DFT results

YMn₂Se₄ (space group Cmcm, No. 63)
functional: r²SCAN
yttrium 4d occupation number per atom: 1.8
manganese 3d occupation number per atom: 5.3
Mn 3d-band center vs. EF (occupied states): -3.52 eV
selenium 4p occupation number per atom: 4.8
Se 4p-band center vs. EF (occupied states): -3.02 eV

RaAl2Si2O8 (space group P-3)
functional: r²SCAN
aluminum 3p occupation number per atom: 0.7
centre of gravity of the occupied Al 3p states with respect to the top of the valence band: -3.25 eV
silicon 3p occupation number per atom: 0.9
centre of gravity of the occupied Si 3p states with respect to the top of the valence band: -3.66 eV
oxygen 2p occupation number per atom: 5.2
centre of gravity of the occupied O 2p states with respect to the top of the valence band: -2.08 eV

Nd5As2O10Cl (space group C2/m)
functional: r²SCAN
neodymium 5d occupation number per atom: 1.2
centre of gravity of the occupied Nd 5d states with respect to the top of the valence band: -2.72 eV
arsenic 4s occupation number per atom: 1.3
centre of gravity of the occupied As 4s states with respect to the top of the valence band: -6.80 eV
arsenic 4p occupation number per atom: 1.8
centre of gravity of the occupied As 4p states with respect to the top of the valence band: -3.83 eV

AgCrO2F2 (space group P21/m)
functional: r2SCAN+U
fluorine 2p occupation number per atom: 5.6
centre of gravity of the occupied F 2p states with respect to the top of the valence band: -4.19 eV

CsCl-type RhIn (space group Pm-3m)
functional: r²SCAN
rhodium 4d occupation number per atom: 8.5
Rh 4d-band center vs. EF (occupied states): -2.66 eV
indium 5s occupation number per atom: 0.9
In 5s-band center vs. EF (occupied states): -7.16 eV
indium 5p occupation number per atom: 2.0
In 5p-band center vs. EF (occupied states): -4.35 eV

BaCu₂GaGe (space group P4/nmm, No. 129)
functional: r²SCAN
barium 5p occupation number per atom: 6.0
Ba 5p-band center vs. EF (occupied states): -13.08 eV
copper 3d occupation number per atom: 9.7
Cu 3d-band center vs. EF (occupied states): -3.08 eV
gallium 4s occupation number per atom: 1.4
Ga 4s-band center vs. EF (occupied states): -5.91 eV

PaO₂F (space group P3m1, No. 156)
functional: r²SCAN
protactinium 6d occupation number per atom: 1.4
centre of gravity of the occupied Pa 6d states with respect to the top of the valence band: -3.29 eV
protactinium 5f occupation number per atom: 1.4
centre of gravity of the occupied Pa 5f states with respect to the top of the valence band: -1.86 eV
oxygen 2p occupation number per atom: 4.6
centre of gravity of the occupied O 2p states with respect to the top of the valence band: -1.66 eV

Cs3Ac2NpTe6 (space group C2/m)
functional: r2SCAN+rVV10
cesium 5p occupation number per atom: 6.0
centre of gravity of the occupied Cs 5p states with respect to the top of the valence band: -8.81 eV
actinium 6d occupation number per atom: 1.8
actinium 5f occupation number per atom: 0.4
centre of gravity of the occupied Ac 5f states with respect to the top of the valence band: -2.58 eV
neptunium 6d occupation number per atom: 1.9

Cs₂Tl₃Bi (space group C2/c, No. 15)
functional: r²SCAN
cesium 5p occupation number per atom: 5.9
Cs 5p-band center vs. EF (occupied states): -10.02 eV
thallium 6s occupation number per atom: 1.6
Tl 6s-band center vs. EF (occupied states): -5.80 eV
thallium 6p occupation number per atom: 1.7
bismuth 6s occupation number per atom: 1.7

K₃La₂CeO₆ (space group C2/m, No. 12)
functional: r2SCAN+U
potassium 3p occupation number per atom: 5.9
centre of gravity of the occupied K 3p states with respect to the top of the valence band: -15.25 eV
lanthanum 5d occupation number per atom: 1.2
centre of gravity of the occupied La 5d states with respect to the top of the valence band: -4.26 eV
lanthanum 4f occupation number per atom: 0.2
centre of gravity of the occupied La 4f states with respect to the top of the valence band: -3.44 eV

La₃RuBr₃ (space group I4₁32, No. 214)
functional: r2SCAN+rVV10
bromine 4p occupation number per atom: 5.3
Br 4p-band center vs. EF (occupied states): -5.11 eV

C₂₀H₁₂N₄S₂Se₂ (space group P2₁/c, No. 14)
functional: r2SCAN+rVV10
selenium 4p occupation number per atom: 3.2
centre of gravity of the occupied Se 4p states with respect to the top of the valence band: -4.23 eV
sulfur 3p occupation number per atom: 3.8
centre of gravity of the occupied S 3p states with respect to the top of the valence band: -3.95 eV

YNi₂CuGa₄ (space group R3̄m, No. 166)
functional: r²SCAN
yttrium 4d occupation number per atom: 2.1
Y 4d-band center vs. EF (occupied states): -2.17 eV
nickel 3d occupation number per atom: 8.9
Ni 3d-band center vs. EF (occupied states): -1.95 eV
copper 3d occupation number per atom: 9.7
Cu 3d-band center vs. EF (occupied states): -3.88 eV

Nb₁₂IrSn₃ (space group Pmmm, No. 47)
functional: r²SCAN
tin 5p occupation number per atom: 2.8
Sn 5p-band center vs. EF (occupied states): -3.37 eV

LiThPdGe2 (space group I-4m2)
functional: r²SCAN
thorium 6d occupation number per atom: 2.8
Th 6d-band center vs. EF (occupied states): -2.46 eV
thorium 5f occupation number per atom: 0.5
Th 5f-band center vs. EF (occupied states): -1.72 eV
palladium 4d occupation number per atom: 9.2
Pd 4d-band center vs. EF (occupied states): -3.51 eV

La₂AsN (space group P2/c, No. 13)
functional: r2SCAN+rVV10
arsenic 4p occupation number per atom: 3.8
centre of gravity of the occupied As 4p states with respect to the top of the valence band: -1.53 eV
nitrogen 2p occupation number per atom: 3.9
centre of gravity of the occupied N 2p states with respect to the top of the valence band: -2.16 eV

Ca₂Zn₂Sn₃ (space group Cmcm, No. 63)
functional: r²SCAN
zinc 3d occupation number per atom: 10
Zn 3d-band center vs. EF (occupied states): -8.03 eV
tin 5s occupation number per atom: 1.6
Sn 5s-band center vs. EF (occupied states): -7.81 eV
tin 5p occupation number per atom: 3.7
Sn 5p-band center vs. EF (occupied states): -2.82 eV

Ba₂AsTe₄ (space group P2₁/m, No. 11)
functional: r2SCAN+rVV10
tellurium 5s occupation number per atom: 1.9
Te 5s-band center vs. EF (occupied states): -10.41 eV
tellurium 5p occupation number per atom: 4.7
Te 5p-band center vs. EF (occupied states): -1.96 eV

K2Ir3O9 (space group I23)
functional: r²SCAN
potassium 3p occupation number per atom: 6.0
K 3p-band center vs. EF (occupied states): -12.54 eV
iridium 5d occupation number per atom: 6.3
Ir 5d-band center vs. EF (occupied states): -4.55 eV
oxygen 2p occupation number per atom: 4.8
O 2p-band center vs. EF (occupied states): -3.92 eV

Ba₂FeS₃ (space group Pnma, No. 62)
functional: r2SCAN+rVV10
barium 5p occupation number per atom: 6.0
centre of gravity of the occupied Ba 5p states with respect to the top of the valence band: -13.15 eV
iron 3d occupation number per atom: 6.4
centre of gravity of the occupied Fe 3d states with respect to the top of the valence band: -3.35 eV
sulfur 3p occupation number per atom: 5.3
centre of gravity of the occupied S 3p states with respect to the top of the valence band: -3.03 eV

HoInTe₂ (space group R3̄m, No. 166)
functional: r2SCAN+rVV10
tellurium 5p occupation number per atom: 4.5
Te 5p-band center vs. EF (occupied states): -3.65 eV

AgMgScF₆ (space group P3̄1c, No. 163)
functional: r²SCAN
silver 4d occupation number per atom: 10
centre of gravity of the occupied Ag 4d states with respect to the top of the valence band: -0.54 eV
scandium 3d occupation number per atom: 1.0
centre of gravity of the occupied Sc 3d states with respect to the top of the valence band: -4.81 eV
fluorine 2p occupation number per atom: 5.7
centre of gravity of the occupied F 2p states with respect to the top of the valence band: -4.14 eV

SrCu₂Sb₂ (space group I4/mmm, No. 139)
functional: r²SCAN
copper 3d occupation number per atom: 9.8
Cu 3d-band center vs. EF (occupied states): -3.40 eV
antimony 5s occupation number per atom: 1.7
Sb 5s-band center vs. EF (occupied states): -10.04 eV
antimony 5p occupation number per atom: 4.2
Sb 5p-band center vs. EF (occupied states): -3.49 eV

PdAuTe₄ (space group P2/m, No. 10)
functional: r2SCAN+rVV10
palladium 4d occupation number per atom: 9.1
Pd 4d-band center vs. EF (occupied states): -3.78 eV
gold 5d occupation number per atom: 9.5
Au 5d-band center vs. EF (occupied states): -5.04 eV
tellurium 5s occupation number per atom: 1.9
Te 5s-band center vs. EF (occupied states): -11.73 eV